DFT-PBEsol predicts that the Σ59 (553)[1-10] symmetric tilt grain boundary in fcc Cu (pulled along its normal at 0 K with the lateral lattice held, 50-site bicrystal 2.5 Å across at its narrowest with boundaries 12 Å apart, 450 eV cutoff, strain counted from the clean bicrystal's length, tension positive) has a normal stress (at 18% strain) of 19.2 GPa and a normal stress (at 21% strain) of 16.8 GPa.